Within r2SCAN+rVV10, a C atom (in C9H24HfN3; bonded to 2 H, N and C; one of 3 alike) of the adsorbed product of the step Si-H* + Hf(NEtMe)4 → Si-Hf(NEtMe)3* + HNEtMe on 2×1-reconstructed Si(100) slab with both atoms of every dimer singly H-terminated (0.85 nm⁻² coverage) (remark: the product may have lower forms) is found to have a shortest C–H bond length of 1.09 Å, a distance from C to its farthest bonded H neighbor of 1.10 Å, a r(C-N) of 1.45 Å, a r(C-C) of 1.53 Å and a vertical position with respect to the top non-H surface atom prior to adsorption of 4.8 Å.
Within r2SCAN+rVV10, a C atom (bonded to 3 H and C; one of 3 alike) of intact adsorbed AlEt3 on α-cristobalite SiO$_{2}$ (101) with silanol number α$_{OH}$ = 4.9 nm⁻² (single silanols) (0.61 nm⁻² coverage) is found to have a shortest C–H bond length of 1.09 Å, a distance from C to its farthest bonded H neighbor of 1.10 Å, a r(C-C) of 1.54 Å and a vertical position with respect to the top non-H surface atom prior to adsorption of 1.3 Å.
A C atom (bonded to 3 H and N; one of 5 alike) of intact adsorbed HfCp(NMe2)3 on bare, unpassivated ($\bar{1}$11) surface of the monoclinic polymorph of ZrO$_{2}$ (0.75 nm⁻² coverage) was studied in r2SCAN+rVV10, where its shortest C–H bond length equals 1.08 Å, its distance from C to its farthest bonded H neighbor equals 1.10 Å, its r(C-N) equals 1.47 Å and its vertical position with respect to the top non-H surface atom prior to adsorption equals 1.9 Å.
A C atom (in C2H6N; bonded to 3 H and N; C-N 1.47 Å) of reacted Ta(NMe2)5 (split into C8H24N4Ta (on Mo and O) and C2H6N (on Mo)) on Mo(110) slab with a p(2×1) array of O adatoms in threefold-coordinated hollows (½ monolayer) (0.89 nm⁻² coverage) was studied in r2SCAN+rVV10 (remark: other products may be lower), where its shortest C–H bond length equals 1.09 Å, its distance from C to its farthest bonded H neighbor equals 1.10 Å and its vertical position with respect to the top non-H surface atom prior to adsorption equals 1.8 Å.
Within r2SCAN+rVV10, a C atom (bonded to 2 H and 2 C; one of 2 alike) of gaseous 1,3-cyclohexadiene (chd) (isolated gas-phase molecule) is found to have a shortest C–H bond length of 1.09 Å, a distance from C to its farthest bonded H neighbor of 1.10 Å, a length of the shortest carbon–carbon bond of 1.50 Å and a largest bonded C–C distance of 1.53 Å.
A C atom (bonded to 3 H and N; one of 3 alike) of gaseous trimethylamine (NMe3) (isolated molecule) was studied in r2SCAN+rVV10, where its shortest C–H bond length equals 1.09 Å, its distance from C to its farthest bonded H neighbor equals 1.11 Å and its r(C-N) equals 1.45 Å.
Within r2SCAN+rVV10, a C atom (bonded to 3 H and N; one of 8 alike) of intact adsorbed Mo(NMe2)4 on pristine ruthenium (0001) substrate (0.99 nm⁻² coverage) is found to have a shortest C–H bond length of 1.09 Å, a distance from C to its farthest bonded H neighbor of 1.11 Å, a r(C-N) of 1.47 Å and a vertical position with respect to the top non-H surface atom prior to adsorption of 2.9 Å.
Within r2SCAN+rVV10, a C atom (bonded to 3 H and N; one of 8 alike) of intact adsorbed Ti(NMe2)4 on Ir(111)-(2×2) with 0.25 ML of O in fcc sites (0.98 nm⁻² coverage) (remark: partly dissociated, with a bond stretched by over 18%) is found to have a shortest C–H bond length of 1.08 Å, a distance from C to its farthest bonded H neighbor of 1.10 Å, a r(C-N) of 1.47 Å and a vertical position with respect to the top non-H surface atom prior to adsorption of 1.9 Å.